Simulation summary

CCH$_{2}$CHCCCHCHC(ads) on Ir(100) by rev-vdW-DF2 → closest C(ads)–Ir(surf) contact 1.86 Å, d$_{max}$(C-C) within the adsorbate 1.53 Å